First-principles data

compound	space group	case	theory	remark	result
Ca3Ge2In3Rh	-	(10-10)-oriented film, ~13 Å thick, indexed on the ordered crystal's axes, outermost Ca replaced by Sr	hybrid DFT (HSE06)	-	calculated band gap 0.00 eV
MgBi2O6	P42/mnm	(001) surface, 4.9 Å film	HISS+SOC	-	ionization energy 8.54 eV
Mg2NbO6Sc	#146	substitutional Hf on the Nb site, substituted fraction x = 1/4	DFT (r2SCAN)	-	net spin moment of the cell 1 μB; largest spin moment on one atom 0.174 μB
Hf3N8TiZr4	#166	substitutional Cl on the N site (next to 3 Hf and 3 Zr), substituted fraction x = 1/16	DFT (PBEsol)	-	density of states within about 0.4 eV of the Fermi level 0.350 states/eV per atom
Pt2W	-	(010)-oriented film, ≈8 Å thick, Pt → Au substitution at the outermost Pt sites	DFT (r2SCAN)	-	work function 5.14 eV
C6Nb2Sc3Ta	#12	(010) surface, d_slab = 14.3 Å	DFT (r2SCAN)	-	surface energy 3.12 J/m²
CoGaMnRu	#216	-	PET-OMat-S (machine-learned potential)	-	lowest optical phonon at the zone centre (negative if imaginary) 206.8 cm⁻¹
MgPd4Y3	#123	neutral B interstitial, 32-atom supercell, referenced to the pure elements	r²SCAN+SOC	doubtful: it includes the strain energy of another functional's geometry	formation energy 1.16 eV
CdSe3Te2Zn4	#44	(010) surface, d_slab = 4.2 Å	DFT (r2SCAN)	doubtful: it includes the strain energy of another functional's geometry	surface energy 0.29 J/m²
CuMgPd2	#123	substitutional Co on the Pd site, substituted fraction x = 1/16	DFT (r2SCAN)	-	substitution energy 1.49 eV
In3Ni2	#164	-	AM05	-	density of states within about 0.4 eV of the Fermi level 0.354 states/eV per atom
AuPdTi2Zr2	#119	-	rMS-RPBEl	-	volume 18.7 Å³ per atom
CoRh2Ru	#166	(11-20) surface, d_slab = 6.6 Å	MACE-MPA-0 (machine-learned potential)	-	surface energy 2.40 J/m²
Ag2In3La3Rh	#157	neutral Ag monovacancy, 27-atom supercell, referenced to the pure elements	DFT (PBEsol)	-	formation energy 0.95 eV
BiBrMnS2	#12	(100) surface, d_slab = 18.7 Å	r²SCAN+rVV10	not the ground state	largest spin moment on one atom 4.572 μB
InTa4	#87	(001) surface, d_slab = 6.9 Å	r²SCAN+SOC	-	density of states within about 0.2 eV of the Fermi level 0.795 states/eV per atom